Computed values

Within LAK on r²SCAN geometries, a Zn atom (bonded to 4 O; 1.93 Å from the defect) at an O vacancy (charge +2; the missing O was bonded to 1 In and 3 Zn; nearest metals Zn at 1.7 Å, Zn at 1.9 Å, Zn at 2.5 Å, In at 2.7 Å and Zn at 3.3 Å) in a-In-Zn-O (cation ratio In:Zn = 1:5) (remark: such values missed their lab check; a learned potential made the glass; includes a lasting rearrangement of the glass) is found to have a ⁶⁷Zn C_Q of 18.4 MHz. A Zn atom (bonded to 4 O; 3.97 Å from the defect) at an O vacancy (charge 0; the missing O was bonded to 1 Ga and 2 Zn; nearest metals Zn at 1.6 Å, Zn at 1.6 Å, Ga at 1.6 Å, Zn at 3.3 Å and Zn at 3.4 Å) in a-Ga-Zn-O (cation ratio Ga:Zn = 1:2) was studied in LAK on r²SCAN geometries (remark: such values missed their lab check; a learned potential made the glass), where its ⁶⁷Zn C_Q equals -27.6 MHz. Within HSE06 on r²SCAN geometries, a Zn atom (bonded to 4 O at 1.97 to 2.04 Å) in a-In-Zn-O (cation ratio In:Zn = 5:1) (defect-free, quenched sample 3) (remark: such values missed their lab check; a learned potential made the glass) is found to have a ⁶⁷Zn C_Q of 16.7 MHz. Within HSE06 on r²SCAN geometries, a Zn atom (bonded to 4 O; 3.23 Å from the defect) at interstitial H (charge -1; as a hydroxyl; nearest metals In at 2.4 Å, In at 2.7 Å, In at 2.7 Å, In at 2.8 Å and Zn at 2.8 Å) in amorphous In-Zn oxide (In:Zn = 2:1) (remark: such values missed their lab check; a learned potential made the glass; the structure isn't a minimum in HSE06; it may ionize in a larger cell; metals trap two of the electrons, and in HSE06 such forms are almost never as stable as charge +1) is found to have a ⁶⁷Zn C_Q of 23.5 MHz. A Zn atom (bonded to 4 O at 1.94 to 2.05 Å) in a-Ga-Zn-O (cation ratio Ga:Zn = 1:1) (defect-free, quenched sample 5) was studied in r²SCAN (remark: such values missed their lab check; a learned potential made the glass), where its ⁶⁷Zn C_Q equals 7.0 MHz and its quadrupole asymmetry parameter η equals 0.86. Within HSE06 on r²SCAN geometries, a Zn atom (bonded to 4 O; 3.67 Å from the defect) at an O vacancy holding two H (charge +2; as one H on metal and a hydroxyl; the missing O was bonded to 2 In, 1 Ga and 1 Zn; nearest metals In at 2.2 Å, Zn at 2.2 Å, In at 2.3 Å, Ga at 2.3 Å and In at 3.4 Å) in amorphous multicomponent oxide with In, Ga and Zn cations in a mole ratio of 5:1:3 (remark: such values missed their lab check; a learned potential made the glass) is found to have a ⁶⁷Zn C_Q of -29.4 MHz. Within HSE06 on r²SCAN geometries, a Zn atom (bonded to 4 O at 1.90 to 2.16 Å) in a-Ga-Zn-O (cation ratio Ga:Zn = 2:1) (defect-free, quenched sample 7) (remark: such values missed their lab check; a learned potential made the glass) is found to have a ⁶⁷Zn C_Q of 28.7 MHz. Within LAK on r²SCAN geometries, a Zn atom (bonded to 4 O; 3.38 Å from the defect) at two interstitial H from a split H2 (charge 0; as one H on metal and a hydroxyl; the metals nearest to either H are In at 1.7 Å, Zn at 2.4 Å, Zn at 2.4 Å, In at 2.8 Å and Zn at 3.4 Å) in low-density amorphous InGaZnO4 (4.75 g/cm³) (remark: such values missed their lab check; a learned potential made the glass; the structure isn't a minimum in HSE06) is found to have a ⁶⁷Zn C_Q of 28.0 MHz.